Simulation summary

Task: estimate the DFT (PBEsol) result for Ti solute at the (11-24)[1-100] STGB in hcp Ru (GB solute coverage = 1.55 atoms nm⁻²) (remark: the same calculation in r2SCAN missed its lab check).
Answer: minimum segregation energy over all sites, relative to the most stable bulk Ru site (negative if bound) -0.42 eV